## V4CoNi3Si4 (Pmm2)
r2SCAN meta-GGA results
average volume per atom: 13.4 Å³ per atom

## Ca2UP2O10 (C2/m)
HISS results
computed energy gap: 5.34 eV